First-principles data

* NaSn3Se4 (#139): r²SCAN+rVV10 bulk modulus B 55 GPa
* Li4Mn2Ti3V3O16 (#1): r²SCAN+U, with HSE06's ε∞ frequency of the highest optical mode at the Γ point (LO–TO splitting included) 809 cm^-1, maximum principal refractive index n_max 2.23
* Nb2NiAs (P21/m), (012) surface, no spin: DFT (r2SCAN) surface energy γ 1.81 J/m^2
* ScRu2B3 (Cmcm), gap: HSE06, wavelength: 193, period: 100, width: 30, height: 150: r²SCAN, with independent particles film RI at 193 nm 1.91, k_film(193 nm) 1.99